r²SCAN predicts that Pt3Pd4Mo (Pmmn) has a minimum Mo–Pt interatomic distance of 2.71 angstrom, a minimum Pd–Pt interatomic distance of 2.71 angstrom and a minimum Pd–Pd interatomic distance of 2.77 angstrom. r²SCAN predicts that Ga2Cu5La (Immm) has a minimum Cu–Ga interatomic distance of 2.38 angstrom, a minimum Cu–Cu interatomic distance of 2.40 angstrom and a minimum La–Ga interatomic distance of 3.15 angstrom. r2SCAN+U predicts that CaNi2O9P2 (Pnma) has a minimum P–O interatomic distance of 1.52 angstrom, a minimum Ni–O interatomic distance of 1.84 angstrom and a minimum Ca–O interatomic distance of 2.26 angstrom. r2SCAN+rVV10 predicts that CsZnSbTe3 (Cmcm) has a minimum Zn–Te interatomic distance of 2.64 angstrom, a minimum Sb–Te interatomic distance of 3.02 angstrom and a minimum Cs–Te interatomic distance of 3.84 angstrom. r²SCAN predicts that ZnCu2 (I4_1/amd) has a minimum Cu–Zn interatomic distance of 2.54 angstrom and a minimum Cu–Cu interatomic distance of 2.56 angstrom. r²SCAN predicts that LiBa4Bi3O12 (Im-3m) has a minimum Bi–O interatomic distance of 2.02 angstrom, a minimum Li–O interatomic distance of 2.23 angstrom and a minimum Ba–O interatomic distance of 3.01 angstrom. r2SCAN+rVV10 gives BaSbF (P2_1/m) a minimum Ba–F interatomic distance of 2.65 angstrom and a minimum Sb–Sb interatomic distance of 2.95 angstrom. r²SCAN gives Nb2CoSi2 (Immm) a minimum Co–Si interatomic distance of 2.23 angstrom and a minimum Nb–Si interatomic distance of 2.67 angstrom. r²SCAN gives Co3GaGe2 (P6/mmm) a minimum Co–Ge interatomic distance of 2.40 angstrom and a minimum Co–Ga interatomic distance of 2.48 angstrom. r²SCAN gives AgRhBa3 (P2_1/m) a minimum Ba–Rh interatomic distance of 2.71 angstrom and a minimum Ba–Ag interatomic distance of 3.48 angstrom. r²SCAN predicts that AuAg2Pd (F-43m) has a minimum Ag–Ag interatomic distance of 2.79 angstrom, a minimum Pd–Ag interatomic distance of 2.79 angstrom and a minimum Pd–Au interatomic distance of 2.79 angstrom. r²SCAN predicts that Ir4Pr3Ge13 (Pm-3n) has a minimum Ir–Ge interatomic distance of 2.51 angstrom, a minimum Ge–Ge interatomic distance of 2.63 angstrom and a minimum Pr–Ge interatomic distance of 3.21 angstrom.